First-principles data

When CaWO4 (I41/a) is calculated with RPBE, the formation energy is -2.5 eV per atom. In experiments on it, the formation enthalpy is -387 kcal/mol (298 K). When Ta4AlC3 MAX phase is calculated with SCAN, the elastic constant C33 is 434 GPa, the elastic constant C44 is 146 GPa and the elastic constant C66 is 170 GPa. When Cr (Im-3m, no. 229) is calculated with r2SCAN, the cohesive energy is 3.47 eV per atom. Experimentally, it has a cohesive energy of 4.09 eV per atom (bcc). We ran r²SCAN0 on Rb2CuCl4 (rubidium copper chloride) (Cmce, no. 64) and found that its spin moment of Cu is 0.71 μB.